formula & space group & system & functional & field gradient Vzz at O [10²¹ V/m²] & asymmetry η of the gradient at O & quadrupole coupling of ¹⁷O [MHz] & frequency of ¹⁷O's highest NQR line [MHz] \\
\hline
RbU2O6 & P4/nmm, #129 & element: O & DFT-r2SCAN & 2.96 & 0.00 & 1.83 & 0.55 \\